DFT results

At the DFT (PBEsol) level, Li3TaO4 (space group Pmma) shows an energy relative to the Pmn21 order of 114.1 meV/atom.

At the HISS level, PdPtB (space group P2/m, #10) (remark: doubtful: it includes the strain energy of another functional's geometry) shows an energy relative to the Pmn21 order of -18.59 meV/atom.

According to SCAN+rVV10, Cu2ZnSnS4 (space group Pm, #6) (remark: doubtful: it includes the strain energy of another functional's geometry) has an energy relative to the Pmn21 order of 42.07 meV/atom.

According to rev-vdW-DF2, SnSSe (space group Pmc21, #26) has an energy relative to the Pmn21 order of 2.011 meV/atom.

According to DFT (r2SCAN), Cd4S3Se (space group Pc) has an energy relative to the Pmn21 order of 1.177 meV/atom.

According to hybrid DFT (HSE06), Pb3SnS4 (space group P4/mmm) (Pm-3m order) (remark: doubtful: it includes the strain energy of another functional's geometry) has an energy relative to the Pmn21 order of 14.15 meV/atom.

According to CAM-B3LYP, Zn4SSe3 (space group Pc) (remark: doubtful: it includes the strain energy of another functional's geometry) has an energy relative to the Pmn21 order of 1.778 meV/atom.

According to RPA@r2SCAN, MgHF (space group Cmmm, #65) has an energy relative to the Pmn21 order of 5.070 meV/atom.

According to optPBE-vdW, AgInS2 (space group Amm2) (remark: doubtful: it includes the strain energy of another functional's geometry) has an energy relative to the Pmn21 order of 16.25 meV/atom.